Calculated properties

monoclinic HfO2 (space group P21/c), interstitial O, net spin 1 μB at charge +1 and 0 μB at charge 0 | r²SCAN + one-dimensional multiphonon theory with HSE06 coupling (remark: one vibration describes it poorly; the host also self-traps holes; from an extrapolated curve; near or past the s-wave limit, so it only shows fast capture; such values missed their lab check badly, and real capture can be far faster) | direct multiphonon capture cross-section at 300 K (hole capture at charge 0) 1.6e-17 cm²
4H-SiC (space group P63mc), F on C's site next to a vacancy of Si, on the hexagonal site of C and the quasi-cubic site of Si, net spin 0 μB at charge -1 and 1 μB at charge -2, in a metastable form at charge -2 | HISS + one-dimensional multiphonon theory with HSE06 coupling (remark: from an extrapolated curve; such values missed their lab check badly, and real capture can be far faster) | direct multiphonon capture cross-section at 300 K (electron capture at charge -1) 7.1e-17 cm²
β-Si3N4, Si_N–V_N pair, 3-fold Si-coordinated N site (mean distance 1.73 Å) and 3-fold Si-coordinated N site (mean distance 1.74 Å), total magnetic moment 1 μB for q = +1 and 0 μB for q = 0, metastable configuration for q = +1 | r²SCAN + one-dimensional multiphonon theory with HSE06 coupling (remark: such values missed their lab check badly, and real capture can be far faster) | direct multiphonon capture cross-section at 300 K (hole capture at charge 0) 1.3e-14 cm²
hexagonal GaN, N_Ga, spin state with total moment 1 μB for defect charge -1 and 2 μB for defect charge -2 | HISS + one-dimensional multiphonon theory with HSE06 coupling (remark: the spin is unsure; such values missed their lab check badly, and real capture can be far faster) | direct multiphonon capture cross-section at 300 K (electron capture at charge -1) 4.8e-18 cm²